{"compound": "TiP-type HfAs", "method": "rVV10", "density of electronic states g(E) within roughly 0.2 eV on either side of the Fermi level [states/eV per atom]": 0.317}
{"compound": "SnIn2PtO6", "space_group": "#146", "method": "PBEsol", "density of electronic states g(E) within roughly 0.2 eV on either side of the Fermi level [states/eV per atom]": 0.180}
{"compound": "ZnSnHfN", "space_group": "#63", "method": "HISS", "density of electronic states g(E) within roughly 0.2 eV on either side of the Fermi level [states/eV per atom]": 0.231}
{"compound": "SnAlFe", "space_group": "#107", "method": "PBEsol", "density of electronic states g(E) within roughly 0.2 eV on either side of the Fermi level [states/eV per atom]": 0.211, "Fermi-surface average of vF [10⁵ m/s]": 5.523, "spin polarization near the Fermi level [%]": 74.68, "Hill-averaged shear modulus GH [GPa]": 61.53, "Young's modulus E in the Hill approximation [GPa]": 159.2, "c11 [GPa]": 182.2}
{"compound": "Pd3PtZr2Si4", "space_group": "#115", "method": "HISS+SOC", "density of electronic states g(E) within roughly 0.2 eV on either side of the Fermi level [states/eV per atom]": 0.263}
{"compound": "LuYIn6", "space_group": "P4/mmm", "method": "PBEsol", "remark": "doubtful", "density of electronic states g(E) within roughly 0.2 eV on either side of the Fermi level [states/eV per atom]": 0.404}
{"compound": "L12-ordered Cu3Ag", "method": "r²SCAN", "remark": "doubtful: the k-mesh, or the interpolation on it, may be too coarse", "density of electronic states g(E) within roughly 0.2 eV on either side of the Fermi level [states/eV per atom]": 0.326, "Fermi-surface average of vF [10⁵ m/s]": 9.343}
{"compound": "HfTiGe", "space_group": "P-62m", "system": "-1% uniaxial strain along [11-20]", "method": "PBEsol", "density of electronic states g(E) within roughly 0.2 eV on either side of the Fermi level [states/eV per atom]": 0.537, "energy difference ΔE with respect to the unstrained lattice [meV atom⁻¹]": 1.233, "axial stress under uniaxial loading (tensile positive) [GPa]": -2.114}
{"compound": "Ce2O2Cl5", "space_group": "Cmmm", "system": "-0.75% biaxial strain in the (010) plane", "method": "MS0", "remark": "doubtful", "density of electronic states g(E) within roughly 0.2 eV on either side of the Fermi level [states/eV per atom]": 0.693}
{"compound": "Ti4N3", "space_group": "Cmmm", "method": "HSE06", "density of electronic states g(E) within roughly 0.2 eV on either side of the Fermi level [states/eV per atom]": 0.355}
{"compound": "Ti6AlPb", "space_group": "P-6m2", "method": "HSE06", "remark": "doubtful: the average over energy may be far from the value at the Fermi level itself, and can even change the other way", "density of electronic states g(E) within roughly 0.2 eV on either side of the Fermi level [states/eV per atom]": 0.525}
{"compound": "V2Se3Te", "space_group": "#160", "method": "MN15-L", "density of electronic states g(E) within roughly 0.2 eV on either side of the Fermi level [states/eV per atom]": 0.253, "spin polarization near the Fermi level [%]": 64.06, "highest spin moment of any atom [μB]": 1.623}
{"compound": "Pt3Ti", "space_group": "#59", "method": "SCAN", "density of electronic states g(E) within roughly 0.2 eV on either side of the Fermi level [states/eV per atom]": 0.430}
{"compound": "Cu3AgPd2", "space_group": "#123", "method": "HSE06", "density of electronic states g(E) within roughly 0.2 eV on either side of the Fermi level [states/eV per atom]": 0.166, "energy relative to the I4/mmm phase [meV atom⁻¹]": 9.67}
{"compound": "Ga2In", "space_group": "#139", "method": "r²SCAN", "density of electronic states g(E) within roughly 0.2 eV on either side of the Fermi level [states/eV per atom]": 0.399, "Fermi-surface average of vF [10⁵ m/s]": 14.01}
{"compound": "La5Sb4As", "space_group": "#71", "method": "PBEsol", "density of electronic states g(E) within roughly 0.2 eV on either side of the Fermi level [states/eV per atom]": 0.154}
{"compound": "In3AgIr2Y3", "space_group": "#189", "method": "HSE12s", "density of electronic states g(E) within roughly 0.2 eV on either side of the Fermi level [states/eV per atom]": 0.495}
{"compound": "HfTiN2", "space_group": "#166", "system": "4 GPa", "method": "TM", "density of electronic states g(E) within roughly 0.2 eV on either side of the Fermi level [states/eV per atom]": 0.387, "Fermi-surface average of vF [10⁵ m/s]": 6.603}
{"compound": "Al3CoNi2", "space_group": "#156", "method": "HSE03", "density of electronic states g(E) within roughly 0.2 eV on either side of the Fermi level [states/eV per atom]": 0.323, "spin polarization near the Fermi level [%]": -13.50, "highest spin moment of any atom [μB]": 1.998}
{"compound": "Cd2Pb2SeTe3", "space_group": "#139", "method": "r2SCAN-L", "density of electronic states g(E) within roughly 0.2 eV on either side of the Fermi level [states/eV per atom]": 0.234}
{"compound": "CoCu", "space_group": "P-3m1", "system": "at 5 GPa", "method": "MVS", "density of electronic states g(E) within roughly 0.2 eV on either side of the Fermi level [states/eV per atom]": 0.619, "spin polarization near the Fermi level [%]": -58.33, "highest spin moment of any atom [μB]": 1.835}
{"compound": "Ag3Sn5", "space_group": "Cm", "method": "PBEsol", "density of electronic states g(E) within roughly 0.2 eV on either side of the Fermi level [states/eV per atom]": 0.393}
{"compound": "AuIn", "space_group": "P21/m", "method": "optPBE-vdW", "density of electronic states g(E) within roughly 0.2 eV on either side of the Fermi level [states/eV per atom]": 0.314, "Fermi-surface average of vF [10⁵ m/s]": 10.43}
{"compound": "CuAu2Sb", "space_group": "#123", "method": "WC", "density of electronic states g(E) within roughly 0.2 eV on either side of the Fermi level [states/eV per atom]": 0.275, "Fermi-surface average of vF [10⁵ m/s]": 8.917}
{"compound": "Ni4CoY2Si3", "space_group": "#115", "method": "TASK", "density of electronic states g(E) within roughly 0.2 eV on either side of the Fermi level [states/eV per atom]": 0.553, "spin polarization near the Fermi level [%]": -18.54, "highest spin moment of any atom [μB]": 2.013}
{"compound": "Co3Si", "space_group": "#194", "system": "uniaxial strain ε = +3% along [1-100]", "method": "MN12-SX", "density of electronic states g(E) within roughly 0.2 eV on either side of the Fermi level [states/eV per atom]": 0.368}
{"compound": "RhMnZr2", "space_group": "#65", "method": "PBEsol", "density of electronic states g(E) within roughly 0.2 eV on either side of the Fermi level [states/eV per atom]": 0.437}
{"compound": "orthorhombic CrB", "system": "+3% shear, axes [001] and [100]", "method": "optB88-vdW", "density of electronic states g(E) within roughly 0.2 eV on either side of the Fermi level [states/eV per atom]": 0.660, "Fermi-surface average of vF [10⁵ m/s]": 3.404}
{"compound": "V4Si2CN", "space_group": "#164", "method": "LDA", "density of electronic states g(E) within roughly 0.2 eV on either side of the Fermi level [states/eV per atom]": 0.723}
{"compound": "SnRu4Nb3", "space_group": "#166", "method": "PBEsol", "remark": "doubtful: the average over energy may be far from the value at the Fermi level itself, and can even change the other way", "density of electronic states g(E) within roughly 0.2 eV on either side of the Fermi level [states/eV per atom]": 1.210}
{"compound": "Nb3Mo3PbGe", "space_group": "R3", "system": "+2% uniaxial strain along [0001]", "method": "r²SCAN", "density of electronic states g(E) within roughly 0.2 eV on either side of the Fermi level [states/eV per atom]": 0.422, "energy difference ΔE with respect to the unstrained lattice [meV atom⁻¹]": 4.411, "axial stress under uniaxial loading (tensile positive) [GPa]": 4.125}
{"compound": "LuMg4La3", "space_group": "#123", "system": "+2.25% biaxial strain parallel to (001), zero out-of-plane strain", "method": "HSE06", "density of electronic states g(E) within roughly 0.2 eV on either side of the Fermi level [states/eV per atom]": 1.024, "energy difference ΔE with respect to the unstrained lattice [meV atom⁻¹]": 7.578, "average in-plane stress (σxx + σyy)/2 (tensile > 0) [GPa]": 1.633}